LaAuS2 (Pmma) / r²SCAN+SOC / E_form -1.53 eV per atom
Cu3AuAg (C2/c) / PET-OMat-S (machine-learned potential) / E_form 0.03 eV per atom
W2P3 (P-6m2) / DFT-LDA (remark: doubtful: it includes the strain energy of another functional's geometry) / E_form -0.44 eV per atom
Lu4S4TeSe (C2/m) / GGA-PBEsol / E_form -1.88 eV per atom